Computed values

rhombohedral Sn2Ge3 (tin germanide) in R-3m by PET-MAD-S 1.6 (machine-learned potential) → energy of formation 0.07 eV/atom
orthorhombic V5Pd intermetallic in Cmmm, under uniaxial strain of -0.75% in the [001] direction by r2SCAN → longest distance from V to its first shell of neighbours 3.090 Å, mean transverse strain 0.243 %
trigonal HfZrPtS6 (hafnium zirconium platinum sulfide) in P3m1, (0001) biaxial strain, ε = +2.25% by HSE06+D3(BJ) → theoretical smallest direct gap 1.675 eV, energy relative to the unstrained cell 12.53 meV/atom, mean in-plane stress, positive in tension 4.339 GPa
AuAlI4 in I-4 by LDA → hole mass (harmonic mean over directions) 0.550 m_e